Computed values

When the (100) face of Ta6WMo (I4/mmm) (t_film = 6.9 Å) is calculated with HSE06 hybrid DFT, the mean density of states in a window of roughly ±0.2 eV centred on E_F is 0.977 states/eV per atom.
We ran DFT (PBEsol) on La2Ti13Se12 (C2/m) (widely separated impurity pair) and found that its mean density of states in a window of roughly ±0.4 eV centred on E_F is 0.750 states/eV per atom and its energy of the pair relative to the two isolated defects is -1.309 eV.
We ran MACE-MPA-0 (machine-learned potential) on MoInO4 (I41md) and found that its volume is 12.6 Å3/atom.
We ran r2SCAN meta-GGA on AgGaBr2I2 (P1) and found that its lattice parameter a is 6.329 Å, its b is 6.364 Å and its c lattice constant is 7.040 Å.
We ran HISS on the (100) face of LiCl2 (P-1) (t_film = 10.5 Å) and found that its calculated min. direct gap is 5.112 eV.
When a neutral O vacancy (site 1 of 4) in TiRu3O8 (P2/m) (48-atom cell, from the pure elements) is calculated with DFT (PBEsol), the defect formation energy is 3.57 eV.
We ran r2SCAN+SOC on the (110) face of Ta2WAl (P4/mmm) (t_film = 4.7 Å) and found that its mean density of states in a window of roughly ±0.2 eV centred on E_F is 0.868 states/eV per atom.
When the (11-20) face of LiSrP (P63/mmc) (t_film = 6.5 Å) is calculated with HSE06 hybrid DFT, the E_vac − E_VBM is 3.79 eV.
We ran PET-MAD-S 1.6 (machine-learned potential) on CaZr5N6 (C2/m) and found that its bulk elastic modulus is 205 GPa.
When the (001) face of NiHfAs2 (Pnma) (t_film = 13.0 Å) is calculated with DFT-LDA (remark: doubtful: it includes the strain energy of another functional's geometry), the γ_surf is 1.60 J/m2.
When Y7LuAsP3Te4 (Cm) (near configuration) is calculated with HSE06 hybrid DFT, the mean density of states in a window of roughly ±0.4 eV centred on E_F is 0.305 states/eV per atom.
When a (110) film of Fe4IrAl5 (about 8 Å thick, with In for the outermost Al) is calculated with r2SCAN meta-GGA, the mean density of states in a window of roughly ±0.2 eV centred on E_F is 0.478 states/eV per atom, the spin polarization around the Fermi energy is -25.22 % and the largest atomic spin magnetic moment is 2.749 μB.
When the (001) surface of Ti5WRu6 (Immm) (19.4 Å film) is calculated with GAM (remark: doubtful: it includes the strain energy of another functional's geometry), the γ_surf is 2.84 J/m2.
We ran PET-OMat-S (machine-learned potential) on the (001) face of Cs2PbCl2Br2 (I4/mmm) (t_film = 8.9 Å) and found that its γ_surf is 0.06 J/m2.
When neutral Ru_Ga in L21 VRu2Ga (32-atom host supercell) is calculated with DFT (PBEsol), the mean density of states in a window of roughly ±0.4 eV centred on E_F is 0.424 states/eV per atom.
When Sn3Ge2S5Se5 (Cm) is calculated with rVV10, the bulk elastic modulus is 36 GPa.
When Nb8Ni3Pt (C2/m) is calculated with MACE-MPA-0 (machine-learned potential), the v_t (polycrystal) is 2.048 km s⁻¹ and the Debye temperature from elastic constants is 273.4 K.
When the (100) face of Sr6MgAg (I4/mmm) (t_film = 14.3 Å) is calculated with HSE06 hybrid DFT, the vacuum work function is 2.66 eV.
When MgCdS2 (P-4m2) is calculated with PBEsol+D3(BJ), the calculated widest band gap in the vicinity of the Fermi level is 1.960 eV and the calculated occupied-unoccupied gap is 1.960 eV.
We ran r2SCAN meta-GGA on S substituting for P in La8As3P3N (R-3m) (1 in 6) and found that its lattice parameter a is 8.499 Å, its c lattice constant is 20.95 Å, its doped-site bond distance d_avg, averaged over the 6 nearest neighbours is 3.009 Å and its per-atom volume change ΔV/V_0 is -0.546 %.
When neutral V_Se (site 1 of 3) in In4Ga2Te3Se3 (P3m1) (36-atom supercell, referenced to the pure elements) is calculated with PET-OMat-S+D3(BJ) (machine-learned potential), the defect formation energy is 2.38 eV.
When the (001) face of MnPt2Zn8 (Immm) (t_film = 10.5 Å) is calculated with HISS (remark: not the ground state), the mean density of states in a window of roughly ±0.2 eV centred on E_F is 0.296 states/eV per atom and the largest atomic spin magnetic moment is 4.312 μB.
When neutral H_i in NaLa2FeO6 (R-3) (30-atom host supercell) is calculated with DFT (PBEsol), the calculated widest band gap in the vicinity of the Fermi level is 0.981 eV and the calculated occupied-unoccupied gap is 0.000 eV.
When a neutral Ru vacancy (site 7 of 7) in MoRu7Co2 (Cm) (30-atom cell) is calculated with HSE06 hybrid DFT, the mean density of states in a window of roughly ±0.4 eV centred on E_F is 0.761 states/eV per atom.
When the (11-20) face of AlBN2 (R3m) (t_film = 4.3 Å) is calculated with GW (G₀W₀@r2SCAN), the calculated min. direct gap is 3.382 eV.
We ran HSE06 hybrid DFT on Cd_Si in orthorhombic platinum silicide (Pnma) (site fraction 1/16) and found that its substitution energy is 0.33 eV.
We ran vdW-DF2 on the (10-10) face of TaIrRh (P63/mmc) (t_film = 11.4 Å) and found that its vacuum work function is 3.95 eV.
We ran SevenNet-l3i5 (machine-learned potential) on neutral V_Zn (site 1 of 2) in BaAgZn2 (R3m) (32-atom supercell, referenced to the pure elements) and found that its defect formation energy is 0.67 eV.
When ZrGaSe (P4/nmm) is calculated with DFT (PBEsol), the mean density of states in a window of roughly ±0.4 eV centred on E_F is 0.488 states/eV per atom.
We ran DFT-LDA on S_Se in Sc2Se (P63/mmc) (site fraction 1/8) and found that its mean density of states in a window of roughly ±0.4 eV centred on E_F is 1.274 states/eV per atom.
We ran DFT (PBEsol) on Al11InP2Sb10 (Amm2) and found that its volume is 28.1 Å3/atom.
We ran HSE06@PBE on Zn3S2Se (P3m1) and found that its calculated widest band gap in the vicinity of the Fermi level is 2.640 eV and its calculated occupied-unoccupied gap is 2.640 eV.